crystal	space group	system	theory	surface energy per unit area [J/m^2]
KYO2	P63/mmc	(11-20) surface, 5.1 Å film	PBEsol	1.20
(110)-oriented Fe5Pt2Pd2Ni surface	P4mm, tetragonal	3.7 Å slab	PBEsol	2.34